DFT results

Calculations on a Wulff-shaped particle of α (corundum, R-3c) Ga2O3 (with water at a chemical potential of -1.0 eV from a free molecule's energy at 0 K, from bulk and surface energies alone) with LDA on r2SCAN+rVV10 geometries (remark: the same calculation in r2SCAN+rVV10 missed its lab check; probably wrong, as the bulk phases come out in the wrong order) yield an equivalent sphere diameter above which it is more stable than the β (C2/m) phase (at that phase's density) of 8.2 nm.